Simulation summary

DFT-r2SCAN gives oxygen interstitial (O_i) in a-In-Ga-Zn-O with In:Ga:Zn = 2:1:3 (averaged over sites) (remark: a learned potential made the glass; not checked against measurements; it may sooner change its charge at most sites; a lower hop is often missed) a lowest single-hop barrier (charge 0, the O-O bond passes to another pair of O) of 1.09 eV. HSE06-D3(BJ)//r2SCAN+rVV10 gives the etch step Br2(g) → Br (on a further Ge) + Br (on the site's own Ge), with the surface's Ge-Ge and Ge-Ge (the named bond) parted (the first reaction of Br2 near the Ge-Ge back bond of (*Ge)2GeF2; once the site has reacted with 1 F2) on Ge(111) with a full layer of F, one on each top Ge atom (1.25 nm² supercell) (remark: r2SCAN+rVV10 missed its lab check on barriers; an adsorbed atom starts beneath the surface; another bond may react more easily) an activation barrier (from the adsorbed state) of 1.20 eV, a transition-state energy (relative to the separated reactants) of 0.91 eV, a reverse barrier of 1.52 eV and an overall barrier (largest rise from any state to a later one) of 1.20 eV. DD-PBE0 on r2SCAN geometries predicts that interstitial Ir in a bond-switching model of normal-density amorphous SiO2 (charge state +3, EF at midgap, averaged over the lowest-energy site of each cell) (remark: not checked against measurements; the glass is a bond-switching model) has a solution energy (against a free Ir atom) of 3.72 eV. harmonic transition-state theory on r2SCAN+rVV10//rev-vdW-DF2 gives the surface step HCOOH* + F* → HCOO* + HF* on the (111) face of platinum (remark: the same calculation in rev-vdW-DF2 missed its lab check on barriers) a log10 of the backward rate constant in s⁻¹ (300 °C, per site at unit coverages) of 6.4. ωB97M-V/SMD//B3LYP-D4 predicts that the oxidation of the In–Sb bond in the InSb cluster model In(OH)2(H2O)-SbH2 by H2O2 in aqueous solution (reactants plus 3 explicit H2O, etchant conc. 1 M, multistep oxidative route) (remark: this method missed its lab check; probably too high, as this functional overestimates saddles with a long O-O bond; includes the metal's uptake of water; the metal may hold too few waters) has an electronic energy of the second transition state relative to the separated reactants (Sb-O forms, In-Sb breaks, O-O breaks and H transfer) of 35.2 kJ/mol. r2SCAN-D4//ωB97X-D3(BJ) predicts that the gas-phase abstraction reaction of WOF4 with SiCl3 to give WOF3 and SiCl3F (remark: the same calculation in ωB97M-V missed its lab check on activation energies; strong spin-orbit coupling is left out) has an activation enthalpy at 298 K (from separated reactants, doublet path) of 13.9 kJ/mol. DFT-r2SCAN gives Li_i at the 90° P-core Shockley partial in GaP (space group F-43m) (Burgers vector 1/6⟨112⟩, line along ⟨110⟩, glide plane (111), core structure: glide set, with the double-period reconstruction, one defect per 15.4 Å of line) a distance from Li to its nearest atom (in the bulk, charge +1) of 2.39 Å and a Löwdin charge of Li (in the bulk, charge +1) of 0.77 e. transition-state theory with Eckart tunneling on ωB97M-V//ωB97X-D3(BJ) gives the gas-phase ligand exchange Mo((CH3)3CN)2(N(CH3)2)2 + SiH2Cl2 → MoH((CH3)3CN)2(N(CH3)2) + SiHCl2N(CH3)2 (remark: not checked against measurements; overstated, as the saddle lies below the reactants) a log10 of the reaction probability per collision (100 °C, high-pressure limit) of -7.9, a log10 of the reaction probability per collision (200 °C, high-pressure limit) of -7.9, a log10 of the reaction probability per collision (300 °C, high-pressure limit) of -7.9 and a log10 of the reaction probability per collision (400 °C, high-pressure limit) of -7.9. r2SCAN-D4//ωB97X-D3(BJ) predicts that the gas-phase dissociative electron attachment e⁻ + V(NtBu)Br3 → V(NtBu)Br2⁻ + Br (remark: not checked against measurements; the double hybrid and the other functionals disagree) has a thermochemical threshold energy at 0 K of 1.06 eV. HISS gives iron in an interstitial position in m-HfO2 (N↑ − N↓ equivalent to 3 μB at q = +3 and 4 μB at q = +2) (remark: a lower electronic state was found; such values missed their lab check) an emission width at 0 K (electron capture at charge +3) of 0.70 eV. optB88-vdW//rev-vdW-DF2 gives Mo(PhMe)2 adsorbed on Mo(110) precovered with 9.1 O per nm² (supercell area of 1.75 nm²) (remark: the same calculation in rev-vdW-DF2 missed its lab check on clean surfaces; includes a transfer of charge that depends on the cell, and is probably overstated; it binds differently on the clean surface) a change in adsorption energy from the clean surface (positive if weaker) of 0.04 eV. r2SCAN+rVV10 gives a slab model of the monoclinic ZrO2 (-111) surface (P21/c, free-standing, 6 cation layers) (2 × H2O on each surface, 1 Sr replacing Zr with 1 O vacancy per 44 Å², dopants in the midplane layers) (remark: not checked against measurements) a solution energy (taking up rock-salt SrO and giving off monoclinic ZrO2) of 1.513 eV per Sr. DD-r2SCAN predicts that an iron dopant on a gallium site in CuAu-I ordered In0.5Ga0.5As (chemically ordered alloy, most stable configuration at every charge state) (remark: not checked against measurements) has a relaxation volume (charge 0) of -1.1 Å³, a slope of the formation energy with tensile biaxial strain in the (001) plane (charge 0) of -5 meV/% and a slope of the formation energy with tensile strain under uniaxial stress along [100] of the tetragonal cell (charge 0) of -2 meV/%. harmonic transition-state theory on RPBE//rev-vdW-DF2 predicts that CH3OH(ads) → CH2OH(ads) + H(ads) on Ru(10-15) with 0.6 nm⁻² of preadsorbed para-cymene (1.69 nm² cell, cymene: p-cymene) (remark: the search may have missed a lower arrangement of the layer) has a log10 of the forward rate constant in s⁻¹ (200 °C) of 6.4, a log10 of the forward rate constant in s⁻¹ (300 °C) of 7.3, a log10 of the forward rate constant in s⁻¹ (400 °C) of 8.0 and a log10 of the backward rate constant in s⁻¹ (300 °C, per site at unit coverages) of 4.2. transition-state theory with Eckart tunneling on ωB97M-V//ωB97X-D3(BJ) predicts that the gas-phase protolysis Pt(MeCp)(CH3)3 + HBr → Pt(CH3)3Br + MeCpH (MeCpH: 1-methylcyclopentadiene) (remark: this method missed its lab check on rates) has a log10 of the rate constant in cm³ molecule⁻¹ s⁻¹ (100 °C, high-pressure limit) of -25.0, a log10 of the rate constant in cm³ molecule⁻¹ s⁻¹ (200 °C, high-pressure limit) of -22.6, a log10 of the rate constant in cm³ molecule⁻¹ s⁻¹ (300 °C, high-pressure limit) of -21.1 and a log10 of the rate constant in cm³ molecule⁻¹ s⁻¹ (400 °C, high-pressure limit) of -19.9. detailed balance with unit sticking on RPBE//rev-vdW-DF2 gives Al(EtCp)Cl2 adsorbed on Al/Ru-terminated RuAl(110) (remark: the same calculation in rev-vdW-DF2 missed its lab check on binding energies; an adsorbate's ring lies on the surface, and has nearly left its metal) a log10 of the desorption rate constant in s⁻¹ (200 °C) of 7.1, a log10 of the desorption rate constant in s⁻¹ (300 °C) of 9.3 and a log10 of the desorption rate constant in s⁻¹ (400 °C) of 10.7. DFT-r2SCAN gives He migration by the interstitial mechanism in Ti2N (space group P42/mnm) (remark: not checked against measurements; in at least one functional the barrier is too small to resolve) a migration barrier for diffusion along [001] (without zero-point energy) of 0.03 eV and a migration barrier for diffusion along [001] (with zero-point energy) of 0.01 eV. r2SCAN+rVV10//rev-vdW-DF2 gives AlH2* + CuCl* → AlH2Cl* + Cu* on Al/Cu-terminated θ-CuAl2(101) (remark: the same calculation in rev-vdW-DF2 missed its lab check) an activation barrier from the separately adsorbed reactants of 0.22 eV. DFT-r2SCAN gives a Ga atom (bonded to 4 O; 3.72 Å from the defect) at an O vacancy holding one H (charge +1; as H on metal; the missing O was bonded to 1 In, 1 Ga and 1 Zn; nearest metals Ga at 1.8 Å, Zn at 2.3 Å, In at 2.6 Å, Ga at 3.2 Å and Zn at 3.3 Å) in amorphous multicomponent oxide with In, Ga and Zn cations in a mole ratio of 1:2:1 (remark: not checked against measurements; a learned potential made the glass; without the cell's charged background, about 0.2 eV higher per unit of positive charge; with the core hole its sign may differ) an initial-state Ga 1s binding-energy shift (relative to its element's mean in the defect-free film) of 0.12 eV and an initial-state Ga 1s binding-energy shift (relative to the same atom without the defect) of 0.13 eV. harmonic transition-state theory on optB88-vdW//rev-vdW-DF2 gives Ir(hfac)(CO)2(ads) → Ir(CF3C(O)CC(CF3)O)(CO)2(ads) + H(ads) on Ir(111) bearing 23.0 B atoms per square nanometre (1.61 nm² cell, hfac: hexafluoroacetylacetonate) (remark: the same calculation in rev-vdW-DF2 missed its lab check on clean surfaces' barriers; the surface itself rearranges; the layer rearranges into a higher form than its reference, and a lower one may exist; the layer has a lower arrangement that the search missed; the search may have missed a lower arrangement of the layer; may be too fast, as any rise to the separated fragments isn't counted) a log10 of the forward rate constant in s⁻¹ (200 °C) of -6.9, a log10 of the forward rate constant in s⁻¹ (300 °C) of -3.3 and a log10 of the forward rate constant in s⁻¹ (400 °C) of -0.7. rev-vdW-DF2 predicts that SiH2I adsorbed on the PF3-precovered Si-terminated Mo3Si(110) surface (3.7 PF3/nm²) (supercell area of 1.35 nm²) has a net Bader charge on the adsorbate of -0.21 e, a work function change on adsorption of -0.01 eV and a highest harmonic wavenumber of the adsorbate of 2145 cm-1. r2SCAN+rVV10 predicts that the band of the scissor of SiH2 bonded to C and Ge (one mode per cell) at the reacting site after the step SiH3CH3(g) → SiH2CH3* + H* (at two bonded surface atoms (bare Ge and bare Ge)) on otherwise H-passivated (110) surface of Si (1.3 nm² surface cell) (remark: not checked against measurements; the product may have lower forms) has an infrared intensity (per cell, field normal to the surface) of 0.1 km/mol. DD-RSH-CAM gives chromium in an interstitial position in rhombohedral MoS2 (remark: a lower state may be missing; a less sure level; may be too deep; less sure for a partly filled d or f shell; this method missed its lab check) a transition level below conduction band (+1/0) of 0.09 eV. ωB97M-V/SMD//B3LYP-D4 predicts that the first transition state in the aqueous cleavage of the Sn-O bond of Sn(OH)3-OSn(OH)3 (a cluster model of SnO2) by H3PO4 (6 further explicit waters, etchant at 1 mol/L, a path on which the metal first binds the new group; at this point: Sn-O forms) has a Sn-O Wiberg bond order (bond to the leaving group) of 0.48, an intrinsic atomic orbital charge on the central Sn of 1.98 e, an intrinsic atomic orbital charge on the leaving O of -0.84 e and a Sn-O Wiberg bond order (forming bond) of 0.05. optB88-vdW on rev-vdW-DF2 geometries gives an ordered monolayer of the carboxylic acid C9H18O2 (R-COOH → RCOO* + H*, R = octyl, H* on a surface anion) on clean wurtzite ZnO(10-10) slab (packing density 3.98 molecules/nm², 2 per supercell) (remark: this kind of calculation missed its lab check; such changes were mostly too negative) a change in work function on coating (the step in the vacuum level, with no band bending) of -0.68 eV. RPBE//r2SCAN+rVV10 predicts that the reaction B(C2H5)3(g) → B(C2H5)2* + C2H5* (dissociative adsorption; B(C2H5)2 goes to the N rest atom and C2H5 to the Ga adatom) at an adatom and the nearest rest atom (bare Ga and bare N) on clean (2×2)-reconstructed GaN(000-1) with gallium adatoms (1.05 nm² supercell) (remark: r2SCAN+rVV10 missed its lab check on barriers) has an activation barrier (from the adsorbed state) of 0.35 eV, a transition-state energy (relative to the separated reactants) of 1.03 eV, a reverse barrier of 2.51 eV and an overall barrier (largest rise from any state to a later one) of 1.03 eV. r2SCAN+rVV10 gives the band of the N-C stretch of CH2 bonded to C and N (mixed with the C-C stretch of CH3 bonded to C; rock of CH3 bonded to C; the lower in wavenumber of 2 such; one mode per cell) at the reacting site before the step N-Hf(NH2)(NEtMe)2* + NH3 → N-Hf(NH2)2(NEtMe)* + HNEtMe (earlier: Hf(NEtMe)4 binds at N-H and loses NEtMe as HNEtMe, then NH3 replaces the grafted group's NEtMe with NH2, releasing HNEtMe) on β-Si3N4(0001) with 6.0 NH2/nm² and 6.0 NH/nm² (1.5 nm² surface cell) a mean length of the stretching bonds of 1.452 Å, a Cartesian force constant between the bond's two atoms (along the bond) of 18.8 eV/Å² and a share of the named motion in the band of 18 %. DFT-r2SCAN predicts that beryllium in an interstitial position in Ti3SiC2 (space group P63/mmc) has a Bader charge of Be of 1.10 e, a magnetic moment of Be of 0 μB, a relaxation volume of 4.1 Å³, a shortest Be-Si distance of 2.12 Å and a shortest Be-Ti distance of 2.64 Å. rev-vdW-DF2 gives an ordered monolayer of the silanetriol C10H7F17O3Si (O-H* + R-Si(OH)3 → O-Si(OH)2R* + H2O, R = 1H,1H,2H,2H-perfluorodecyl) on fully OH-capped 4H-SiC(0001) surface, one OH per topmost Si (packing density 2.44 molecules/nm², 1 per supercell) (remark: on the hexagonally stacked one of this polytype's two terraces; the silanes aren't cross-linked) a number of gauche bonds in the tails of 0 per cell, a mean number of bonds to the surface of 1 per molecule and a bond length from the molecule's Si to the surface's O of 1.63 Å. DFT-PBEsol predicts that perovskite BaTiO3 with 1 Zn for Ti and 2 La for Ba in 8 formula units (lowest arrangement found, stress-free, space group Cm, pseudocubic axes a ≤ b ≤ c, single domain at 0 K and fixed strain) (remark: the same calculation in r2SCAN+rVV10 missed its lab check; the cell is polar, so this may be a frozen ferroelectric's response) has a lowest principal static permittivity of 40.5, a middle principal static permittivity of 65.9 and a highest principal static permittivity of 346. rev-vdW-DF2 gives an ordered monolayer of the amine C8H19N (R-NH2 → RNH2*, R = octyl) on pristine MgO(100) (packing density 4.55 molecules/nm², 2 per supercell) (remark: this kind of calculation missed its lab check) a monolayer thickness (from the uncoated surface's top atom to the molecules', not counting H) of 10.3 Å. r2SCAN on HSE06 geometries gives C on P's site next to Cd on In's site in zinc-blende InP (space group F-43m) (charge -1, spin 1/2, about C3v symmetry, nucleus: In with 4 P at 2.56 to 2.57 Å, 6.24 Å from the atom with the most spin, mean of 3 alike) a net spin on the atom (in its Voronoi cell) of 0.004 electrons.